ZrO2 [Pca21], Y substituting for Zr, 1 in 8; r2SCAN; energy of substitution 2.39 eV
Ta3Sn [#223], substitutional Cd on the Ta site, 1 in every 24 substituted; PBEsol; energy of substitution 0.97 eV
SrH2O2 [#62], substitutional Pb on the Sr site, 1 in every 8 substituted; optB88-vdW (remark: doubtful: it includes the strain energy of another functional's geometry); energy of substitution 4.65 eV
Na2PtS2 [Cmc21], Cl substituting for S (7-fold site), 1 in 12; SevenNet-0 (machine-learned potential); energy of substitution -0.29 eV
In6GaP4As3 [#8], substitutional Sn on the As site (next to 4 In), 1 in every 9 substituted; r2SCAN+SOC (remark: doubtful: it includes the strain energy of another functional's geometry); energy of substitution 1.76 eV
K2NaFeO3 [#67], substitutional S on the O site (next to 1 Fe), 1 in every 12 substituted; HSE06 (remark: doubtful); energy of substitution 1.16 eV
MgMo2Si2 [#127], substitutional Ti on the Mo site, 1 in every 12 substituted; LDA (remark: doubtful: it includes the strain energy of another functional's geometry); energy of substitution -0.61 eV
fergusonite lutetium orthotantalate [#15], substitutional Sb on the Lu site, 1 in every 4 substituted; HSE06; energy of substitution 7.37 eV
A15 Nb3Pt [#223], substitutional Rh on the Pt site, 1 in every 8 substituted; PBEsol; energy of substitution 0.54 eV
BaCaLa2Rh [#10], substitutional Cd on the Ca site, 1 in every 6 substituted; r2SCAN+D3(BJ)-ATM; energy of substitution -0.25 eV
CaPt4Al6 [#187], substitutional Hg on the Al site (5-fold site), 1 in every 18 substituted; optB88-vdW (remark: doubtful: it includes the strain energy of another functional's geometry); energy of substitution 2.11 eV
Pb5Sn3Te8 [Cmmm], Na substituting for Pb (site 3 of 3), 1 in 10; N12 (remark: doubtful: the cells may differ in a second way, such as a distortion that only some of them made, so their differences needn't come from the stated change); energy of substitution -0.57 eV
Al3N2P [Cm], Ge substituting for Al (site 5 of 6), 1 in 36; PBEsol (remark: doubtful: the cell isn't fully relaxed); energy of substitution 2.42 eV
orthorhombic perovskite lead zirconium oxide [#55], substitutional Ga on the Pb site (8-fold site), 1 in every 8 substituted; r2SCAN+rVV10; energy of substitution 0.93 eV
Nb2CuCS2 [#156], substitutional Ta on the Nb site (3-fold site), 1 in every 8 substituted; HSE06; energy of substitution 0.07 eV
ZrMoZn4 [#216], substitutional Mn on the Mo site, 1 in every 4 substituted; LDA (remark: doubtful: it includes the strain energy of another functional's geometry); energy of substitution 0.71 eV
Mg3Zn5S5Se3 [#6], substitutional As on the Se site (site 3 of 3), 1 in every 6 substituted; r2SCAN+rVV10; energy of substitution 2.40 eV
Pd5AuCu2 [#139], substitutional Ag on the Cu site, 1 in every 8 substituted; r2SCAN+rVV10; energy of substitution 0.14 eV
BaHf2O5 [#12], substitutional S on the O site (site 5 of 8), 1 in every 30 substituted; PBEsol; energy of substitution 3.04 eV
Ra2ScPtO6 [#225], substitutional Ir on the Pt site, 1 in every 4 substituted; r2SCAN (remark: doubtful: the cells may be in different spin or electronic states, so their differences needn't come from the stated change); energy of substitution -2.00 eV
CdZn3S3Te [#8], substitutional N on the S site (site 3 of 3), 1 in every 12 substituted; r2SCAN; energy of substitution 2.88 eV
Ti2Ru3Ga [#164], substitutional Ge on the Ga site, 1 in every 6 substituted; PBEsol; energy of substitution -0.35 eV
Nb2W2STe7 [#156], substitutional Sb on the S site, 1 in every 4 substituted; r2SCAN+rVV10; energy of substitution 1.64 eV
Pd2Al [#62], substitutional Sb on the Pd site (site 2 of 2), 1 in every 16 substituted; r2SCAN-L (remark: doubtful: it includes the strain energy of another functional's geometry); energy of substitution 1.55 eV